First-principles data

Task: estimate the DFT-PBEsol result for NbFePt2 intermetallic in P4/mmm, #123.
Answer: aggregate compressional wave velocity V_P 5.406 km/s, polycrystalline shear wave velocity 3.065 km/s and Debye characteristic temperature from elastic data 418.3 K

Task: estimate the DFT-HSE06 result for WMnCrAl intermetallic in F-43m, #216 (remark: doubtful).
Answer: aggregate compressional wave velocity V_P 4.820 km/s, polycrystalline shear wave velocity 2.588 km/s and Debye characteristic temperature from elastic data 348.6 K

Task: estimate the DFT-PBEsol result for TaTiNb4Si4 (tantalum titanium niobium silicide) in P4/m, #83.
Answer: aggregate compressional wave velocity V_P 6.999 km/s, polycrystalline shear wave velocity 4.121 km/s and Debye characteristic temperature from elastic data 546.5 K

Q: What does DFT-PBEsol give for LaZn2GaGe in Imm2?
A: The aggregate compressional wave velocity V_P is 4.348 km/s, the polycrystalline shear wave velocity is 2.393 km/s and the Debye characteristic temperature from elastic data is 297.3 K.